{"compound": "CsCuHfTe₃ (cesium copper hafnium telluride)", "space_group": "P2₁/m", "system": "temperature: 600, bands: hse06, doping: 19", "method": "Boltzmann transport at a constant relaxation time (r2SCAN's bands fitted to HSE06's, with spin-orbit coupling)", "Seebeck coefficient with 10¹⁹ holes per cm³ at 600 K from the bands alone [μV/K]": 323, "conductivity mass with 10¹⁹ holes per cm³ at 600 K [mₑ]": 0.47, "complexity factor with 10¹⁹ holes per cm³ at 600 K": 1.6, "peak power factor with holes at 600 K for 10 fs [μW/(cm K²)]": 11.3, "peak power factor with holes at 600 K for 10 fs along the best axis [μW/(cm K²)]": 19.9, "ratio of the best axis's peak power factor with holes at 600 K to the worst axis's at that doping": 220.3}
{"compound": "LiAl₃GeSb₂", "space_group": "Imm2", "method": "HSEsol", "volume [Å³/atom]": 24.0}
{"compound": "Au₂SbAsTe₂", "space_group": "P1", "method": "Boltzmann equation in r2SCAN+rVV10", "remark": "without scattering by electrons; metallic, and in good metals electrons carry most of the heat; the lattice part leaves out scattering by electrons, so may be too high", "ratio of the best direction's lattice thermal conductivity to the worst's at 300 K by the Boltzmann equation in r2SCAN": 4.03, "lattice thermal conductivity in its worst direction at 300 K by the Boltzmann equation in r2SCAN [W/(m K)]": 1.23, "mean lattice thermal conductivity at 300 K by the Boltzmann equation in r2SCAN [W/(m K)]": 3.08}
{"compound": "MgIn4ON4", "space_group": "Cmc21", "method": "r2SCAN+rVV10", "computed least direct gap [eV]": 0.50}
{"compound": "TlTiS2", "space_group": "P63/mmc", "system": "(0001) surface", "method": "DFT-r2SCAN", "work function [eV]": 2.88}
{"compound": "ZnThN2", "space_group": "P3m1", "method": "DFT-HSE06", "energy of formation [eV/atom]": -0.91}
{"compound": "CuInGe₂N₄(112) surface", "space_group": "I4̄", "method": "r2SCAN+rVV10", "surface energy [J/m2]": 2.17}
{"compound": "MgBeSiO₄", "space_group": "Pnma", "method": "r2SCAN, of the electrons alone, at long wavelengths", "birefringence": 0.044, "refractive index": 1.707}
{"compound": "Mg₁₂SeS₂₂", "space_group": "P3", "system": "temperature: 300, mass of: Se, mass: 32.1", "method": "Boltzmann equation in the hybrid HSE06, with Se's mass set to 32.1", "share of the lattice thermal conductivity that is tunnelling between modes at 300 K by the Boltzmann equation in HSE06, with one element's mass changed [%]": 26.39, "share of the heat-carrying phonons' scattering that is by four-phonon collisions at 300 K by the Boltzmann equation in HSE06, with one element's mass changed [%]": 10.9, "free path beyond which half of the heat is carried at 300 K by the Boltzmann equation in HSE06, with one element's mass changed [nm]": 9.7, "lattice thermal conductivity along a at 300 K by the Boltzmann equation in HSE06, with one element's mass changed [W/(m K)]": 2.79, "lattice thermal conductivity along b at 300 K by the Boltzmann equation in HSE06, with one element's mass changed [W/(m K)]": 2.79, "lattice thermal conductivity along c at 300 K by the Boltzmann equation in HSE06, with one element's mass changed [W/(m K)]": 2.26}
{"compound": "NiWO(PO4)2", "space_group": "Pnma", "method": "r2SCAN+U", "bulk modulus [GPa]": 41}
{"compound": "LiRhGeO₄", "space_group": "Imma", "method": "DFT-r2SCAN", "energy of formation [eV/atom]": -1.68}
{"compound": "Ag₂SiTe₃", "space_group": "Cmc2₁", "system": "temperature: 600, bands: hse06, carriers: holes, doping: 19", "method": "phonons at Γ and the response to a field (r2SCAN+rVV10)", "static permittivity, as AMSET was given it": 12.0, "polar phonon's effective energy [meV]": 20}